* amorphous InGaZnO4 of low density (5.53 g/cm³), O atom (neighbours Ga at 1.81 Å (which has 4 O), In at 2.11 Å (6 O), In at 2.34 Å (5 O); 3.36 Å from the defect) at an O vacancy (charge +2; the missing O was bonded to 1 Ga and 2 Zn; nearest metals Zn at 2.3 Å, Ga at 2.3 Å, Ga at 3.0 Å, Zn at 3.2 Å and Ga at 3.8 Å): r2SCAN (remark: such values missed their lab check; a learned potential made the glass; includes a lasting rearrangement of the glass) quadrupole coupling C_Q of ¹⁷O 4.89 MHz, field-gradient asymmetry η 0.68